At the PBEsol level, a neutral yttrium antisite on the aluminum site (Y$_{\mathrm{Al}}$) in Al$_{2}$Cu$_{3}$Y in Cmcm (24-atom simulation cell) shows a density of states within about 0.4 eV of the Fermi energy of 0.464 states/eV per atom. According to HSE06, a (001)-oriented ordered In$_{0.5}$GaAl$_{0.5}$Se$_{3}$ surface in C2/c (film thickness 9.8 Å) has a computed smallest valence-to-conduction band gap at the same k-point of 2.117 eV. According to BEEF-vdW, a sheet of ErSCl in Pmmn (1 layer) has a net spin moment of 1.00 μB per atom. At the v2-sregTM level, ordered SrCu$_{2}$As$_{0.5}$Sb$_{1.5}$ in P$\bar{4}$m2 shows a density of states within about 0.4 eV of the Fermi energy of 0.304 states/eV per atom. At the PET-OMat-S (machine-learned potential) level, Cr$_{9}$WMo$_{3}$ in R3m shows a G$_{VRH}$ of 64.21 GPa, a Young's modulus E in the Hill approximation of 176.3 GPa, a largest normal-mode wavenumber at the simulation cell's Brillouin-zone center of 384.3 cm-1, an excess enthalpy over a mechanical mixture of R$\bar{3}$m W$_{4}$Cr$_{9}$ and R$\bar{3}$m Mo$_{4}$Cr$_{9}$ of 1.030 meV/atom, a VRH Poisson's ratio of 0.373 and a polycrystalline longitudinal sound velocity of 5.867 km s⁻¹. At the MS-PBEl level, a neutral Zr interstitial in Zr2CoAl8 in P4/mmm (33-atom cell, from the pure elements) (remark: doubtful: it includes the strain energy of another functional's geometry) shows a formation enthalpy of 1.67 eV. At the r2SCAN level, the (100) surface of ScZrTaO6 in P42nm (4.8 Å film) shows a conduction band minimum below the vacuum level of 3.58 eV. According to rVV10, Sc4Se3STe2 in Cm has a V/N of 25.6 Å³ per atom.